First-principles data

When the (010) facet of orthorhombic Ba₃MgGe₂ (space group Ibam) (23.0 Å thick) is calculated with hybrid DFT (HSE06), the theoretical bandgap is 0.49 eV.